## Na₃MoO₄Cl (P4/nmm)
r2SCAN results
occupation n_4d per Mo atom: 3.4
Mo 4d-band center vs. VBM (occupied states): -3.05 eV
occupation n_2p per O atom: 4.9
O 2p-band center vs. VBM (occupied states): -1.32 eV
occupation n_3p per Cl atom: 5.8
Cl 3p-band center vs. VBM (occupied states): -0.84 eV

## PbUO₄ (Pbcm)
r2SCAN results
occupation n_6s per Pb atom: 1.9
Pb 6s-band center vs. VBM (occupied states): -5.66 eV
occupation n_6p per Pb atom: 0.8
Pb 6p-band center vs. VBM (occupied states): -3.45 eV
occupation n_6d per U atom: 1.7
U 6d-band center vs. VBM (occupied states): -3.76 eV

## Ba2RhRuO6 (C2/m)
r2SCAN results
occupation n_2p per O atom: 5.1
occupied O 2p band center relative to the Fermi level: -3.56 eV

## Pd₃Ag₃Au₂ (Immm)
r2SCAN results
occupation n_4d per Pd atom: 9.5
occupied Pd 4d band center relative to the Fermi level: -1.92 eV
occupation n_4d per Ag atom: 9.8
occupied Ag 4d band center relative to the Fermi level: -4.25 eV
occupation n_5d per Au atom: 9.8
occupied Au 5d band center relative to the Fermi level: -4.11 eV

## UPd₂Al₃ (P6/mmm)
r2SCAN results
occupation n_6d per U atom: 2.7
occupied U 6d band center relative to the Fermi level: -2.49 eV
occupation n_5f per U atom: 2.9
occupied U 5f band center relative to the Fermi level: -0.57 eV
occupation n_4d per Pd atom: 9.2
occupied Pd 4d band center relative to the Fermi level: -3.88 eV

## Ba₂AgIn₃Ga₄ (P4̄m2)
r2SCAN results
occupation n_5p per Ba atom: 5.9
occupied Ba 5p band center relative to the Fermi level: -13.77 eV
occupation n_4d per Ag atom: 9.8
occupied Ag 4d band center relative to the Fermi level: -4.79 eV
occupation n_5s per In atom: 1.1
occupied In 5s band center relative to the Fermi level: -5.89 eV

## Au₅Zn₂Ga₂ (C2/m)
r2SCAN results
occupation n_5d per Au atom: 9.7
occupied Au 5d band center relative to the Fermi level: -4.98 eV
occupation n_3d per Zn atom: 10
occupied Zn 3d band center relative to the Fermi level: -7.55 eV
occupation n_4s per Ga atom: 1.4
occupied Ga 4s band center relative to the Fermi level: -6.48 eV

## LaFeSi (P4/nmm)
r2SCAN results
occupation n_3p per Si atom: 3.1
occupied Si 3p band center relative to the Fermi level: -2.78 eV

## Cu₄TeSeS₂ (I4̄)
r2SCAN results
occupation n_4p per Se atom: 4.8
occupied Se 4p band center relative to the Fermi level: -3.13 eV
occupation n_3p per S atom: 4.9
occupied S 3p band center relative to the Fermi level: -3.71 eV

## PbNb2O6 (R3)
r2SCAN results
occupation n_2p per O atom: 4.8
O 2p-band center vs. VBM (occupied states): -2.26 eV

## LiBa2Pb6 (Fm-3m)
r2SCAN results
occupation n_5p per Ba atom: 5.9
occupied Ba 5p band center relative to the Fermi level: -14.14 eV
occupation n_6s per Pb atom: 1.7
occupied Pb 6s band center relative to the Fermi level: -8.48 eV
occupation n_6p per Pb atom: 2.8
occupied Pb 6p band center relative to the Fermi level: -2.13 eV

## Sc4ZrIn (Pmmm)
r2SCAN results
occupation n_3d per Sc atom: 1.8
occupied Sc 3d band center relative to the Fermi level: -1.00 eV
occupation n_4d per Zr atom: 3.3
occupied Zr 4d band center relative to the Fermi level: -1.03 eV
occupation n_5s per In atom: 1.2
occupied In 5s band center relative to the Fermi level: -5.71 eV

## HfRhPdAl (F-43m)
r2SCAN results
occupation n_3p per Al atom: 2.3
occupied Al 3p band center relative to the Fermi level: -3.58 eV

## V₈Mn (I4/mmm)
r2SCAN results
occupation n_3d per V atom: 4.0
occupied V 3d band center relative to the Fermi level: -1.43 eV
occupation n_3d per Mn atom: 5.9
occupied Mn 3d band center relative to the Fermi level: -1.84 eV

## Pt₈Cu₂Sn (C2/m)
r2SCAN results
occupation n_5p per Sn atom: 2.6
occupied Sn 5p band center relative to the Fermi level: -5.25 eV

## Tl₉YSe₆ (I4/m)
r2SCAN+rVV10 results
occupation n_6s per Tl atom: 1.7
Tl 6s-band center vs. VBM (occupied states): -5.12 eV
occupation n_6p per Tl atom: 1.1
occupation n_4d per Y atom: 1.8
occupation n_4p per Se atom: 4.5
Se 4p-band center vs. VBM (occupied states): -2.20 eV

## Na₂SrVO(PO₄)₂ (Pnma)
r2SCAN+U results
occupation n_3d per V atom: 3.0
V 3d-band center vs. VBM (occupied states): -3.07 eV
occupation n_3p per P atom: 1.0
P 3p-band center vs. VBM (occupied states): -5.80 eV
occupation n_2p per O atom: 5.0
O 2p-band center vs. VBM (occupied states): -3.51 eV

## BiInS2 (P21/m)
r2SCAN+rVV10 results
occupation n_3p per S atom: 4.6
S 3p-band center vs. VBM (occupied states): -3.17 eV

## Ba₂Pt₂Au (C2/c)
r2SCAN results
occupation n_5p per Ba atom: 6.0
occupied Ba 5p band center relative to the Fermi level: -13.90 eV
occupation n_5d per Pt atom: 9.4
occupied Pt 5d band center relative to the Fermi level: -2.78 eV
occupation n_5d per Au atom: 9.8
occupied Au 5d band center relative to the Fermi level: -4.57 eV

## Mn₅Rh₆Zn (Immm)
r2SCAN results
occupation n_3d per Mn atom: 5.5
occupied Mn 3d band center relative to the Fermi level: -2.81 eV
occupation n_4d per Rh atom: 8.5
occupied Rh 4d band center relative to the Fermi level: -2.54 eV
occupation n_3d per Zn atom: 10
occupied Zn 3d band center relative to the Fermi level: -6.85 eV

## BaHg2Br6 (C2/c)
r2SCAN+rVV10 results
occupation n_5p per Ba atom: 6.0
Ba 5p-band center vs. VBM (occupied states): -11.57 eV
occupation n_5d per Hg atom: 9.9
Hg 5d-band center vs. VBM (occupied states): -5.58 eV
occupation n_4p per Br atom: 5.6
Br 4p-band center vs. VBM (occupied states): -1.37 eV

## Y₃SnS₂ (P3̄m1)
r2SCAN results
occupation n_4d per Y atom: 2.1
occupation n_5s per Sn atom: 1.4
occupied Sn 5s band center relative to the Fermi level: -7.40 eV
occupation n_5p per Sn atom: 3.0
occupied Sn 5p band center relative to the Fermi level: -1.96 eV
occupation n_3p per S atom: 4.6

## ZnSn (P6₃/mmc)
r2SCAN results
occupation n_3d per Zn atom: 9.9
occupied Zn 3d band center relative to the Fermi level: -7.92 eV
occupation n_5s per Sn atom: 1.8
occupied Sn 5s band center relative to the Fermi level: -7.11 eV
occupation n_5p per Sn atom: 3.0
occupied Sn 5p band center relative to the Fermi level: -3.13 eV

## Rb₃Cu₈Se₆ (C2/m)
r2SCAN results
occupation n_4p per Rb atom: 6.0
occupied Rb 4p band center relative to the Fermi level: -11.88 eV
occupation n_3d per Cu atom: 9.8
occupied Cu 3d band center relative to the Fermi level: -2.38 eV
occupation n_4p per Se atom: 5.0
occupied Se 4p band center relative to the Fermi level: -3.51 eV